Calculated properties

Formula	Space group	System	Theory	Remark	Result
ZrO2 in its polar orthorhombic Pca2₁ form with Ge replacing 12.5% of the cations, the dopants placed on neighbouring sites	-	variable-cell relaxation to zero stress, Zr28Ge4O64 supercell	PBEsol	not checked against measurements; uncertain, as one strain is very soft	arithmetic mean of the Voigt and Reuss bulk moduli 192 GPa; modulus of rigidity (Hill average) 84 GPa
bond scission in CNH* to give NH* and C* on a δ-Ni2Si(100) slab terminated by Ni atoms (bulk cell with b < a < c)	-	-	optB88-vdW//rev-vdW-DF2	not checked against measurements	reaction energy relative to isolated adsorbed species, without coadsorbate interactions 0.83 eV
free pair of neutral argon and antimony atoms	-	most stable electronic state found within the spin-unrestricted approach	scalar-relativistic r²SCAN	-	⟨S²⟩(R = 3.25 Å) 3.75; ⟨S²⟩(R = 3.5 Å) 3.75; ⟨S²⟩(R = 3.75 Å) 3.75
cubic Si	Fd-3m	(111) cleavage through a layer of substitutional Ge on Si sites, Γ_Ge = 1.95 nm⁻² (1 per 4 primitive 2D cells), cell charge q = 0, cut between atomic planes spaced by 2.36 Å, post-cleavage state with Ge on the geometry-optimized surface	r2SCAN	-	Bader charge on Ge -0.17 e; closest Ge-Si contact 2.36 Å; height of germanium relative to the outermost substrate atom 0.30 Å
gaseous Co(C5Me5)2	-	-	PBE0-D3(BJ)	-	min. d(Co-C) (central atom–ligand) 2.060 Å; r_max(Co–C), central atom to ligand 2.127 Å; intrinsic atomic orbital partial charge on the central cobalt 0.89 e; atoms-in-molecules (AIM) charge of the central Co atom 0.72 e
Al(CH3CH(CH2)CH3)2(N(CH3)2) adsorbed on Al-terminated Al3Ta(110)	-	-	detailed balance with unit sticking on optB88-vdW//rev-vdW-DF2	the same calculation in rev-vdW-DF2 missed its lab check on binding energies	log10(k_des/s⁻¹) at 200 °C -2.2; log10(k_des/s⁻¹) at 300 °C 1.7; log10(k_des/s⁻¹) at 400 °C 4.3
monoclinic ZrO2	-	Hg on the Zr site, overall spin moment 1 μB when the defect charge is -1, 0 μB when it is -2	HSE06	one charge is never the lowest (negative U)	(-1/-2) CTL above the VBM 1.35 eV; (-1/-2) CTL below the CBM 3.94 eV
free pair of neutral iridium and mercury atoms	-	lowest state found, referenced to the free atoms	scalar-relativistic ωB97M-V	not checked against measurements; lacks spin-orbit coupling, which matters here	interaction energy at a separation of 2 Å 3.826 eV; interaction energy at a separation of 2.2 Å 1.043 eV; interaction energy at a separation of 2.4 Å -0.089 eV; interaction energy at a separation of 2.6 Å -0.455 eV
the Σ17 (530)[001] symmetric tilt grain boundary in bcc Mo	-	-	RPBE	the same calculation in r2SCAN missed its lab check	grain boundary formation energy 1.840 J/m^2
gaseous Te(SiH3)2⁻	-	doublet, anion of: bis(silyl)tellurium	ωB97X-D3(BJ)	-	zero-point energy E_ZP 1.289 eV
adsorption system of HCHO on hydroxylated Al2O3(0001) (α phase), 15.3 bridging OH nm^-2	-	molecular adsorption, coverage 0.73 nm⁻²	RPBE-D3//r²SCAN+rVV10	not checked against measurements	adsorption energy (negative if bound) -0.47 eV
oxidative addition Co(CO)3(g) + HI(g) → CoHI(CO)3(g)	-	-	PW6B95-D3(BJ)//ωB97X-D3(BJ)	the same calculation in ωB97M-V missed its lab check on transition metals' reaction enthalpies; the path may end in a higher isomer of the product	enthalpy change of the reaction at 298 K -95.6 kJ/mol
gas-phase reaction ZnEt2 → ZnHEt + C2H4	-	-	r²SCAN-D4//PBE0-D3(BJ)	not checked against measurements	reaction enthalpy ΔH_r at T = 298 K 107.8 kJ/mol
amorphous In-Ga-Zn-O (In:Ga:Zn = 1:1:4)	-	Zn atom (bonded to 4 O; 2.66 Å from the defect) at interstitial H (charge -1; as a hydroxyl; nearest metals In at 2.5 Å, Zn at 2.7 Å, Zn at 2.7 Å, Zn at 2.7 Å and Zn at 2.7 Å)	LAK on r²SCAN geometries	such values missed their lab check; a learned potential made the glass; metals trap two of the electrons, and in HSE06 such forms are almost never as stable as charge +1; includes a lasting rearrangement of the glass; the sign means little, as η is near 1	⁶⁷Zn NMR quadrupolar coupling parameter C_Q -22.7 MHz
hydroxylated MgO(111), with 13.1 bridging OH per nm²	-	band of the bend of OH bonded to three Mg and Mo (the higher in wavenumber of 2 such; one mode per cell) at the reacting site after the step O-H* + MoO2Cl2 → O-MoO2Cl* + HCl, 0.9 nm² cell	rev-vdW-DF2	such values missed their lab check in r2SCAN+rVV10; the product may have lower forms	harmonic frequency 830 cm⁻¹
bare Rh(111)	-	C atom (in C6H5CoO; bonded to O and Co, and to 3 Rh of the surface) of the adsorbed product of the step CoCp(CO)2 → Co(C5H5)(CO)* + CO*, coverage 1.01 per nm²	r²SCAN ΔSCF on r²SCAN+rVV10 geometries	its lab check passed, but had no case like this; the product may have lower forms	C 1s binding energy (referenced to the Fermi level, calibrated to one measured line) 285.31 eV
amorphous SiO2 with a surface OH density of 4.1 nm⁻²	-	Hf atom (in C6H16HfN2; bonded to 2 N, and to 2 O of the surface) of the adsorbed product of the step O-H* + O-Hf(NEtMe)3* → (O)2Hf(NEtMe)2* + HNEtMe (earlier: Hf(NEtMe)4 binds at O-H and loses NEtMe as HNEtMe), θ = 0.69 nm⁻²	r²SCAN ΔSCF on r²SCAN+rVV10 geometries	its lab check passed, but had no case like this; one small patch, and a learned potential made the glass; the surface is metastable, as it has a lower form; its calibration, in a metal, may not carry over; the product may have lower forms; less sure for a transition metal in a compound	E_B(Hf 4f7/2) (adsorbate-free surface E_vac = 0, calibrated to one experimental line) 21.52 eV
amorphous Ta2O5 with 4.7 OH per nm²	-	reaction [C4H9S]* + HfCl4 → Cl* + [C4H9S]HfCl3* at a full inhibitor layer of butanethiol (bound by BuSH + OH* → C4H9S* + H2O; 3.1 per nm²), less one molecule per cell,, 1.27 nm² cell	optB88-vdW//r²SCAN+rVV10	not checked against measurements; one patch of a glass that a learned potential made; the slab has a lower form	ΔE, separated reactants → adsorbed products -1.80 eV; reaction energy from the separated reactants to the separated products 0.53 eV
gas-phase reaction Al(CH3CH(CH3)O)(CH3)2 + Si(OH)3(Si(OH)3) → Al(Si(OH)3)(CH3)2 + Si(OH)3(OCH(CH3)2)	-	second reactant: a molecular model of an oxygen vacancy, which is an Si-Si bond; surface modeled: silica	r²SCAN-D4//ωB97X-D3(BJ)	not checked against measurements; the pair has a much lower bound form, so the molecule may stay on the site instead	enthalpy change of the reaction at 298 K 26.1 kJ/mol
gaseous HfI3	-	name: hafnium triiodide	PBE0-D3(BJ)//ωB97X-D3(BJ)	not checked against measurements	vertical ionisation energy (VIE) 7.38 eV; adiabatic ionization energy 7.25 eV
an isolated pair of neutral Ge and Hg atoms	-	lowest electronic state found, the interaction energy over the bare nuclei's repulsion	scalar-relativistic r²SCAN	not checked against measurements	φ(r = 2.4 Å) -4.09e-05
clean ruthenium (0001) surface	-	dicarbonyl(cyclopentadienyl)cobalt adsorbed on a full inhibitor layer of bis(dimethylamino)dimethylsilane (bound by SiMe2(NMe2)2 → SiC6H17N2* + ½ H2; 1.9 per nm²), less one molecule per cell,, surface cell area 1.57 nm², p = 10 Pa	transition-state theory on r²SCAN+rVV10	not checked against measurements; with estimated vibrations	log10 θ_mol,eq (fractional, non-reactive) at 250 °C 0.0
single Mn adatom on suspended graphene with a 555-777 divacancy (3 pentagons, 3 heptagons)	-	-	RPBE on r²SCAN+rVV10 geometries	the same calculation in r2SCAN+rVV10 missed its lab check	binding energy at the global-minimum site with respect to the free atom, positive if bound 0.96 eV; most favourable site energy, adatom on the perfect sheet taken as zero -1.19 eV
non-crystalline InGaZnO4 formed by cooling at 3 kelvin per picosecond	-	Ga atom (bonded to 5 O; 3.12 Å from the defect) at an O vacancy (charge +2; the missing O was bonded to 3 In; nearest metals In at 2.3 Å, In at 2.6 Å, In at 2.7 Å, Ga at 2.8 Å and Ga at 3.1 Å)	r2SCAN	such values missed their lab check; a learned potential made the glass	NQCC C_Q for Ga-71 -7.5 MHz; quadrupolar asymmetry parameter η_Q 0.79